Within RPBE on rescaled PBEsol geometries, the step along [011] on the (100) surface of Cu (space group Fm-3m) (unreconstructed, one layer high, from the vicinal (11 -1 1) surface with terraces 13.9 Å wide) (remark: the same calculation in r2SCAN+rVV10 missed its lab check) is found to have a step energy per repeat unit along the edge of 118 meV and a step energy per unit length of 45.4 meV/Å. Within RPBE on rescaled r²SCAN geometries, a free-standing 0.49 nm diameter [100] nanowire of NbP (space group I41md) (4 atoms per repeat, as Nb2P2) (remark: not checked against measurements) is found to have an energy ΔE above the bulk crystalline phase (T = 0 K) of 1.528 eV atom⁻¹ and a (E − E_bulk)/A at 0 K (A the nominal surface area) of 1.86 J/m^2. Within ωB97M-V//ωB97X-D3(BJ), gaseous BH3(py) (name: trihydrido(pyridine)boron) (remark: not checked against measurements) is found to have a vertical ionization potential of 9.69 eV, an adiabatic ionisation energy of 8.42 eV, an EA_v of 0.20 eV, an adiabatic EA of 0.53 eV and a vertical detachment energy (VDE) of the anion of 0.64 eV. A Zn atom (neighbours O at 1.92, 1.94 and 2.22 Å; H at 1.62 Å; nearest metal Ga at 3.29 Å; 1.62 Å from the defect) at interstitial H (charge -1; as H on metal; nearest metals Zn at 1.6 Å, Ga at 1.8 Å, In at 3.0 Å, In at 3.2 Å and Zn at 3.3 Å) in amorphous In-Ga-Zn-O (In:Ga:Zn = 2:1:1) was studied in HSE06 on r²SCAN geometries (remark: such values missed their lab check; a learned potential made the glass; usually not the lowest form at this charge), where its ⁶⁷Zn quadrupole coupling constant (C_Q) equals 31.6 MHz and its EFG asymmetry parameter η equals 0.51. A C atom (in a molecule with no bond to the surface; bonded to H, C and N; one of 2 alike) of intact adsorbed imidazole on amorphous SiO2 with 4.1 OH per nm² (coverage 0.69 per nm²) was studied in PBEsol ΔSCF on r²SCAN+rVV10 geometries (remark: its lab check passed, but had no case like this; one small patch, and a learned potential made the glass; the surface is metastable, as it has a lower form), where its BE(C 1s) relative to E_vac of the surface prior to adsorption (single-line experimental calibration) equals 290.80 eV. Within optB88-vdW//rev-vdW-DF2, the reaction RuCp2(g) + 1/3 Si3H8(g) → RuSi(s) + 2 CpH(g) + 1/3 H2(g) (remark: this method missed its lab check, putting depositions too far uphill) is found to have an E_elec(products) − E_elec(reactants) of -1.24 eV, a Gibbs reaction energy at 200 °C, all gases at 1 bar each of -1.91 eV, a Gibbs reaction energy at 300 °C, all gases at 1 bar each of -2.07 eV and a Gibbs reaction energy at 400 °C, all gases at 1 bar each of -2.21 eV. Within HSE06 at r²SCAN's lattice, Si on Hf's site next to a vacancy of O in HfSiO4 (space group I41/amd) (charge +2, Cs symmetry, local vibrational mode: the 2nd highest of 5, mostly of atoms other than the defect's Si, in a phonon gap) (remark: its lab check passed, but had no case like this) is found to have a harmonic vibrational frequency (96-site supercell) of 841 cm-1. wurtzite Al0.67Sc0.33N with Ga on 8.33% of the cation sites ((0001) film at 0% biaxial strain, one quasi-random Al28Sc16Ga4N48 cell, lowest unconstrained path found for polarization reversal in 48 formula units) was studied in HSE06 on r²SCAN+rVV10 geometries, where its calculated band gap (at the transition state) equals 4.23 eV.